DFT results

Compound, Space group, Case, Theory, Remark, Result
alpha-quartz silicon(IV) oxide, P3_221, "Ge_Si-Sn_Si complex, charge -1, spin 1/2, about C1 symmetry, nucleus: O with 1 Ge at 1.71 Å and 1 Sn at 2.08 Å, 2.08 Å from the atom with the most spin", HSE06, "a lower, rearranged state exists", ¹⁷O A_iso -118 MHz; ¹⁷O anisotropic hfi parameter (A∥ − a)/2 -39.5 MHz; integrated spin magnetization in the atom's Voronoi volume 0.234 electrons; site-projected net spin of s character (PAW sphere) 0.014 electrons; l = 1 component of the spin population in the atom's PAW sphere 0.193 electrons
4H-carborundum, P6_3mc, "Al_Si-Be_Si complex, 4H polytype, charge 0, spin 1/2, on the hexagonal site of Si and the quasi-cubic site of Si, about Cs symmetry, nucleus: Si with 4 C at 1.87 to 1.91 Å, 1.87 Å from the atom with the most spin, mean of 2 alike", r2SCAN on HSE06 geometries, the ground state is unsure; may be spin-contaminated; the isotropic part lacks core polarization, ²⁹Si isotropic hyperfine coupling constant 17.9 MHz; A_dip(²⁹Si) (A∥ = A_iso + 2A_dip) -0.48 MHz
"In-Ga-Zn oxide (amorphous, 1:4:1 metal atomic ratio)", -, "O atom (bonded to 1 In and 2 Ga; 2.74 Å from the defect) at interstitial H (charge -1; as H on metal; nearest metals Ga at 1.7 Å, Ga at 1.8 Å, Ga at 2.7 Å, Ga at 2.9 Å and Zn at 3.2 Å)", LAK on r2SCAN geometries, such values missed their lab check; a learned potential made the glass; usually not the lowest form at this charge, ¹⁷O QCC (C_Q) 5.21 MHz
diamond cubic elemental silicon, Fd-3m, "N_Si-Pt_Si complex, net magnetization 0 μB (q = +1), 1 μB (q = 0)", HISS + one-dimensional multiphonon theory with HSE06 coupling, "one charge is never the lowest (negative U); other routes probably dominate; such values missed their lab check badly, and real capture can be far faster", "direct NMP hole capture cross section, 300 K, charge state 0 4.3e-20 cm²"
Ru(C6H6)(chd) adsorbed on Ru(10-15) precovered with 5.9 NH per nm², -, "1.69 nm² cell, chd: 1,3-cyclohexadiene", RPBE//rev-vdW-DF2, "the same calculation in rev-vdW-DF2 missed its lab check on clean surfaces; the layer rearranges into a higher form than its reference, and a lower one may exist; the search may have missed a lower arrangement of the layer", adsorption energy (negative values indicate binding) 0.64 eV
a-In-Ga-O (cation ratio In:Ga = 1:1), -, "In atom (bonded to 6 O at 2.12 to 2.31 Å), defect-free, melt-quenched sample 8", r2SCAN with semicore states, "such values missed their lab check, which had only other elements; a learned potential made the glass", C_Q (e²qQ/h) of ¹¹⁵In -230 MHz
aqueous cleavage of the Si-C bond of SiF3-CH2SiH3 (a cluster model of SiC or SiCO) by OH⁻ with N(CH3)4⁺, -, "microsolvated by 3 additional H2O, c(preassociated etchant) = 1 mol/L, associative path", r2SCAN-D4/SMD//B3LYP-D4, this method missed its lab check, "Gibbs free energy of association of the separated reactants into the reactant complex at 25 °C 22.0 kJ mol⁻¹; relative Gibbs energy of the intermediate adduct (25 °C, separated reactants taken as zero) -55.4 kJ mol⁻¹; Gibbs energy of the second transition state relative to the separated reactants, Si–O forms, Si–C breaks and H transfer, 25 °C 68.8 kJ mol⁻¹; relative Gibbs energy of the post-reaction complex (25 °C, separated reactants as zero) -144.7 kJ mol⁻¹"
amorphous Ga2O3, -, "Ga atom (bonded to 4 O; 3.34 Å from the defect) at an O vacancy holding one H (charge +1; as H on metal; the missing O was bonded to 3 Ga; nearest metals Ga at 1.7 Å, Ga at 2.1 Å, Ga at 2.3 Å, Ga at 3.3 Å and Ga at 3.3 Å)", r2SCAN, "such values missed their lab check; a learned potential made the glass; the sign means little, as η is near 1", C_Q(⁷¹Ga) 17.9 MHz; EFG tensor asymmetry 0.91
Rh(hfac)(CO)2(ads) → Rh(CF3C(O)CC(CF3)O)(CO)2(ads) + H(ads) on Rh(111) bearing 5.7 NH per square nanometre, -, "1.57 nm² cell, hfac: hexafluoroacetylacetonate", optB88-vdW//rev-vdW-DF2, "the same calculation in rev-vdW-DF2 missed its lab check on clean surfaces' barriers; the barrier may be too high, as the path starts above the reactants' lowest state", "ETS − EIS, with the adsorbed reactant as initial state 2.30 eV; ETS − E(gas-phase reactant) -0.63 eV; ΔΔE_TS (covered − clean, each vs. gas phase) 1.29 eV"
aluminium, Fm-3m, "randomly distributed Sn_Al substitutional defects, 25.0 defects per 100 lattice sites", r2SCAN on PBEsol geometries, "the lattice partly rebuilt itself on relaxing; a cell changed shape, which a film might not allow", density of states at the Fermi level 0.41 states/(eV atom)
Zr3Al, Pm-3m, C_i-V_Zr complex, RPBE, not checked against measurements; probably only metastable against splitting into two defects, "ΔEf relative to the most stable C site (Zr-rich limit set by E_f = 0 for a native defect) 2.56 eV; ΔEf relative to the most stable C site (Al-rich limit set by E_f = 0 for a native defect) 2.17 eV; defect formation energy relative to the lowest-energy C site, with chemical potentials halfway between their extremes 2.37 eV"
dipalladium silicide, P-62m, "Fe2P structure, under uniaxial tensile stress along [0001]", r2SCAN, -, stiffness of the softest long-wavelength acoustic mode at a tensile strain of 10% 18.3 GPa